Task: estimate the r²SCAN result for Ni substituting for Al at the Σ5 (210)[001] symmetric tilt grain boundary in CsCl-type NiAl (1.36 solute atoms per nm²) (remark: not checked against measurements).
Answer: most-stable-site segregation energy, bulk NiAl same-site reference, negative when bound -0.33 eV